DFT results

Task: estimate the r2SCAN+rVV10 result for rhombohedral RhSeCl (R3m).
Answer: cell volume per atom 20.8 Å³ per atom